First-principles data

Within r²SCAN, Ruddlesden-Popper Al2Gd2O7Sr is found to have a me* in the ab plane of 1.2 m_e and an electron effective mass along c of 2.5 m_e.
Within r²SCAN, O4PuRb in P2_1/c is found to have an electron effective mass along c of 2.5 m_e and a me* along b of 2.7 m_e.
Within r²SCAN+U+rVV10, BrCl4GaMn in C2/m is found to have an electron effective mass in a direction tilted 5 degrees from the perpendicular to the ab plane of 0.48 m_e, a me* along b of 0.56 m_e and an effective mass mn* for electrons 5° away from the a axis of 0.94 m_e.
YScGe2O7 in C2 was studied in r²SCAN, where its electron m* at 20° relative to the c axis equals 0.43 m_e, its conduction-band effective mass 20° off the bc-plane normal equals 0.54 m_e and its me* along b equals 0.55 m_e.
Within r²SCAN, NaNpO4Rb in I4mm is found to have a me* in the ab plane of 1.6 m_e.
Ag2BaF8Ti in P2/m was studied in r²SCAN, where its me* (22° from [10−1]) equals 7.7 m_e, its me* (11° from [101]) equals 9.1 m_e and its me* along b equals 13 m_e.
Within r²SCAN, AgBa2CuF2Se2 in P-4m2 is found to have a me* in the ab plane of 0.31 m_e and an electron effective mass along c of 0.46 m_e.
Within r²SCAN+U, Ca2Co2O5 in P2/c is found to have a me* along b of 4.5 m_e, an effective mass mn* for electrons 6° away from the a axis of 4.6 m_e and an electron effective mass in a direction tilted 6 degrees from the perpendicular to the ab plane of 7.7 m_e.
C10H17Cl4N3V in P-1 was studied in r²SCAN+rVV10, where its me* (2° from [110]) equals 31 m_e.
Bi2O7Se in P1 was studied in r²SCAN, where its electron m* at 9° relative to the c axis equals 4.7 m_e, its effective mass mn* for electrons 15° away from the a axis equals 11 m_e and its electron effective mass at 12° from the normal to the ac plane equals 38 m_e.
Cl2Cs2I4Mo in P-1 was studied in r²SCAN+U+rVV10, where its me* (13° from [1−10]) equals 0.55 m_e, its me* (22° from [110]) equals 1.6 m_e and its electron effective mass in a direction tilted 12 degrees from the perpendicular to the ab plane equals 13 m_e.
CsPbErBr6 in P312 was studied in r²SCAN+rVV10, where its me* in the ab plane equals 1.4 m_e and its electron effective mass along c equals 2.0 m_e.